Relaxed structures from a DFT study of Hf on Al's site next to interstitial H in Al2O3 (R-3c)

They can include metastable forms, forms that only their symmetry keeps from distorting, and reference structures, such as a clean host or a free molecule. Many lattices were held, and may come from another functional. Learned potentials proposed many of the starting structures, and made any amorphous part.

A supercell with the defect (75 Al, 1 H, 1 Hf and 114 O atoms, charge +1, net moment 1 μB), relaxed in HSE06:
191
Lattice="4.7596 10.9917 -4.3321 7.1393 -9.6178 -4.3321 -11.8989 -1.374 -4.3321" pbc="T T T"
Al -0.001 0.002 -11.072
Al 0.006 -2.743 -10.592
Al -2.371 1.373 -10.598
Al 2.376 1.37 -10.578
O -0.922 -4.122 -9.753
O -3.103 -2.859 -9.752
O -0.722 -1.265 -9.751
O -3.288 -0.007 -9.753
O -0.728 1.26 -9.751
O -3.095 2.859 -9.751
O -3.13 -5.361 -9.736
O 1.653 -2.856 -9.748
O 4.032 -1.262 -9.744
O 1.457 -0.001 -9.744
O 6.217 0.001 -9.745
O 4.031 1.26 -9.75
O 1.652 2.859 -9.744
O -0.917 4.12 -9.743
O -3.105 5.38 -9.747
Al -4.776 -5.492 -8.892
Al -0.002 -5.472 -8.881
Al -2.357 -1.39 -8.909
Al 2.379 -1.374 -8.907
Al 7.144 -1.368 -8.909
Al 0.003 2.742 -8.909
Al 4.759 2.747 -8.932
Al -4.724 2.785 -8.922
Al -2.376 6.855 -8.893
Al -4.69 -0.028 -8.466
Al -4.767 -8.241 -8.418
Al -2.385 -4.12 -8.417
Al 2.385 -4.117 -8.418
Al 0.001 -0.003 -8.428
Al 4.759 -0.008 -8.426
Al 9.521 0.002 -8.428
Al -2.351 4.129 -8.422
Al 2.376 4.123 -8.424
Al -4.758 8.239 -8.418
O -3.841 -9.617 -7.578
O -6.413 -8.358 -7.58
O -1.656 -8.361 -7.569
O -4.031 -6.758 -7.578
O 0.726 -6.752 -7.569
O -6.218 -5.505 -7.578
O -1.461 -5.486 -7.569
O 3.301 -5.495 -7.578
O -4.032 -4.238 -7.577
O 0.73 -4.232 -7.578
O 5.478 -4.228 -7.578
O -6.416 -2.686 -7.572
O -1.643 -2.641 -7.585
O 3.107 -2.633 -7.58
O 7.873 -2.632 -7.582
O -3.818 -1.392 -7.589
O 0.922 -1.374 -7.582
O 5.683 -1.376 -7.582
O 10.445 -1.372 -7.588
O -6.312 -0.265 -7.6
O -1.651 -0.116 -7.587
O 3.109 -0.111 -7.581
O 7.874 -0.115 -7.591
O -4.047 1.492 -7.577
O 0.725 1.482 -7.59
O 5.493 1.485 -7.59
O 10.248 1.485 -7.583
O -1.456 2.741 -7.582
O 3.304 2.742 -7.589
O 8.061 2.746 -7.582
O -6.128 2.927 -7.584
O -3.982 4.033 -7.571
O 0.728 4.009 -7.581
O 5.486 4.008 -7.587
O -6.403 5.639 -7.587
O -1.641 5.613 -7.579
O 3.112 5.603 -7.577
O -3.832 6.872 -7.577
O 0.927 6.868 -7.58
O -6.411 8.143 -7.585
O -1.65 8.132 -7.579
O -4.038 9.722 -7.569
Hf -7.14 1.374 -6.831
Al 2.368 1.373 -6.761
Al 7.149 1.362 -6.762
Al 4.771 5.507 -6.765
Al -7.14 -6.873 -6.738
Al -2.385 -6.865 -6.734
Al 2.387 -6.868 -6.734
Al -4.749 -2.76 -6.739
Al 0.001 -2.748 -6.74
Al 4.756 -2.746 -6.738
Al 9.525 -2.736 -6.739
Al -2.372 1.363 -6.74
Al -4.752 5.514 -6.736
Al 0.003 5.496 -6.739
Al -2.381 9.61 -6.735
Al -4.759 -5.499 -6.25
Al 4.756 -5.494 -6.25
Al -2.38 -1.38 -6.262
Al 2.374 -1.381 -6.265
Al 7.145 -1.386 -6.266
Al -0.014 2.748 -6.266
Al 4.765 2.732 -6.326
Al -2.376 6.872 -6.251
Al 2.377 6.876 -6.265
Al 7.147 6.88 -6.266
Al 2.385 -9.619 -6.247
Al -0.002 -5.49 -6.246
Al -7.13 -1.472 -6.234
Al -9.611 2.787 -6.227
Al -4.679 2.808 -6.231
O 4.032 -9.731 -5.413
O 1.652 -8.131 -5.417
O 6.406 -8.133 -5.417
O -0.924 -6.869 -5.416
O 3.836 -6.869 -5.411
O -3.108 -5.609 -5.41
O 1.65 -5.609 -5.411
O 6.405 -5.607 -5.407
O -5.487 -4.014 -5.408
O -0.729 -4.01 -5.411
O 4.026 -4.013 -5.411
O -8.072 -2.777 -5.405
O -3.301 -2.751 -5.417
O 1.454 -2.748 -5.419
O 6.211 -2.75 -5.416
O -10.249 -1.486 -5.42
O -5.483 -1.493 -5.408
O -0.735 -1.491 -5.419
O 4.023 -1.496 -5.418
O -7.86 0.043 -5.362
O -3.11 0.112 -5.421
O 1.637 0.103 -5.42
O 6.423 0.104 -5.439
O -10.454 1.372 -5.403
O -5.628 1.417 -5.363
O -0.925 1.369 -5.419
O 3.838 1.357 -5.417
O -3.079 2.643 -5.405
O 1.637 2.629 -5.435
O 6.423 2.647 -5.417
O -7.932 2.662 -5.36
O -5.484 4.245 -5.403
O -0.728 4.239 -5.416
O 4.009 4.231 -5.412
O -3.298 5.5 -5.408
O 1.452 5.507 -5.417
O 6.215 5.508 -5.437
O -0.728 6.763 -5.412
O 4.031 6.769 -5.419
O 1.654 8.357 -5.419
O 6.407 8.359 -5.419
O 3.836 9.624 -5.42
Al 4.76 -8.245 -4.575
Al -2.38 -4.121 -4.575
Al 2.373 -4.122 -4.577
Al -4.739 -0.01 -4.55
Al -0.027 -0.012 -4.577
Al 4.775 -0.045 -4.593
Al -2.369 4.133 -4.56
Al 2.318 4.13 -4.583
Al 4.762 8.274 -4.577
Al -9.539 -0.015 -4.549
H 4.684 2.928 -4.412
Al 2.385 -6.868 -4.093
Al -4.758 -2.756 -4.088
Al 4.751 -2.774 -4.09
Al -0.003 -2.748 -4.096
Al 2.317 1.325 -4.131
Al -2.376 1.377 -4.086
Al -0.022 5.518 -4.09
Al 4.751 5.58 -4.126
Al -7.14 1.374 -4.015
O 0.922 -4.116 -3.258
O -1.65 -2.862 -3.25
O 0.724 -1.262 -3.254
O -1.468 -0.006 -3.253
O 0.699 1.253 -3.255
O 2.909 2.846 -3.25
O 3.108 -5.383 -3.249
O 3.101 -2.858 -3.25
O -4.031 -1.265 -3.247
O -6.211 -0.001 -3.239
O 3.313 0.01 -3.244
O -4.021 1.259 -3.237
O -1.656 2.862 -3.245
O 0.877 4.153 -3.237
O 3.112 5.366 -3.244
Al -2.381 -1.377 -2.408
Al 2.365 -1.376 -2.407
Al -0.019 2.744 -2.405
Al -0.007 0.002 -1.929
